Calculated properties

Within r2SCAN+rVV10, anatase TiO2 with 2 In for Ti and 1 O vacancy in 12 formula units (lowest arrangement found, stress-free, space group P1, the ideal anatase cell's axes a ≤ b) (remark: this method missed its lab check) is found to have a soft-mode fraction of the ionic dielectric constant along c of 0.08.